Computed values

According to HSE06 hybrid DFT, tetragonal Ca₄GeAs (P4/mmm) has an electronic density of states near the Fermi level (within about 0.2 eV) of 0.369 states/eV per atom.

According to MACE-MPA-0 (machine-learned potential), Pb6STe5 (C2/m) has a Voigt–Reuss–Hill shear modulus of 20.85 GPa, a VRH-averaged elastic modulus E of 53.07 GPa, a polycrystalline Poisson's ratio ν (Hill average) of 0.273, a longitudinal sound velocity v_l (polycrystalline) of 2.927 km s⁻¹, a transverse wave speed c_T in a polycrystalline solid of 1.636 km s⁻¹ and a θ_D^el of 167.4 K.

According to GGA-PBEsol, rhombohedral Sr₇CaP₄ (R3m) has an electronic density of states near the Fermi level (within about 0.4 eV) of 0.534 states/eV per atom.

At the LC-ωPBE+SOC level, rhombohedral Li₂CaPbBr₆ (R3) (remark: without LO-TO splitting) shows a highest phonon wavenumber at q = 0 (without LO–TO splitting) of 246 cm^-1.

According to r2SCAN meta-GGA, tetragonal Zr₂GaSb₃ (P4̄m2) (+2.4% shear deformation between [100] and [001]) has a lowest zone-centre optic mode frequency (negative when imaginary) of 82.55 cm^-1.

At the DFT-LDA level, orthorhombic CuAlSTe (I2₁2₁2₁) shows a hole eff. mass (directional harmonic avg.) of 0.312 m_0.

At the GGA-PBEsol level, tetragonal Hf₂MoAg (P4/mmm) shows an electronic density of states near the Fermi level (within about 0.2 eV) of 0.771 states/eV per atom, a Fermi-surface average of v_F of 4.218 10⁵ m/s, a Voigt–Reuss–Hill shear modulus of 51.45 GPa, a VRH-averaged elastic modulus E of 137.7 GPa, an elastic stiffness c11 of 229.4 GPa and an elastic stiffness c12 of 118.0 GPa.

According to LC-ωPBE, tetragonal KCuAl₂Se₄ (I4̄) has a lowest zone-centre optic mode frequency (negative when imaginary) of 39.23 cm^-1.

According to TM, cubic VRuIrGa (F4̄3m) has a cell volume per atom of 14 Å^3/atom.

According to PET-OMat-S (machine-learned potential), hexagonal CuIn (P6/mmm) has a formation energy from the elements of 0.0 eV per atom.

At the rev-vdW-DF2 level, Al2SeS (R3m) shows a lowest zone-centre optic mode frequency (negative when imaginary) of 74.45 cm^-1.

According to GGA-PBEsol, orthorhombic CaGa₂Se₂Te₂ (Cccm) has a θ_D^el of 194.6 K.

According to r2SCAN meta-GGA, monoclinic ZnCdSe₂ (Cm) has a formation energy from the elements of -0.8 eV per atom.

According to HSE06 hybrid DFT, half-Heusler HfPtGe (F-43m) (+3.6% uniaxial strain along [001], other dimensions held) (remark: without LO-TO splitting) has a highest phonon wavenumber at q = 0 (without LO–TO splitting) of 178 cm^-1.

At the GGA-PBEsol level, tetragonal InGdPtGe₂ (I4̄m2) shows an electronic density of states near the Fermi level (within about 0.2 eV) of 0.600 states/eV per atom, a spin polarization near E_F of -15.41 %, an elastic stiffness c11 of 148.6 GPa, an elastic stiffness c12 of 75.55 GPa, an elastic stiffness c13 of 79.19 GPa and an elastic stiffness c33 of 124.9 GPa.

At the PET-MAD-S 1.6 (machine-learned potential) level, monoclinic MoW₃O₁₂ (Pm) (remark: without LO-TO splitting) shows a highest phonon wavenumber at q = 0 (without LO–TO splitting) of 1018 cm^-1.

According to CAM-B3LYP, stannite silver zinc tin sulfide (biaxial ε_∥ = +1.5%, (001) plane) (remark: without LO-TO splitting) has a highest phonon wavenumber at q = 0 (without LO–TO splitting) of 342 cm^-1.

At the GW (G₀W₀@HSE06) level, orthorhombic GeSi₃ (Cmcm) (-2.25% biaxial strain in (001), no Poisson relaxation) shows a calculated VBM–CBM gap of 0.9 eV.

According to WC, Ta3Ti2CN4 (P-6m2) has an electronic density of states near the Fermi level (within about 0.2 eV) of 0.562 states/eV per atom, a spin polarization near E_F of 2.12 % and a maximum atom-resolved spin moment of 0.042 μ_B.

According to HSE06 hybrid DFT, VPt (Cmmm) has a calculated VBM–CBM gap of 0.0 eV.

At the optB88-vdW level, cubic Hf₄Au₄InGa₃ (P4̄3m) (at a pressure of 4 GPa) shows a calculated min. direct gap of 0.576 eV.

At the GGA-PBEsol level, tetragonal Ba₂ScO₃F (P4/nmm) (-2.4% axial strain along [001] at fixed cross-section) shows a calculated VBM–CBM gap of 3.7 eV.

According to SevenNet-0 (machine-learned potential), CrGe2 (I4/mmm) has a cell volume per atom of 14 Å^3/atom.

According to GGA-PBEsol, tetragonal Ac₂SeSBr₂ (P4̄m2) (biaxial ε_∥ = +0.5%, (001) plane) has a cell volume per atom of 32 Å^3/atom.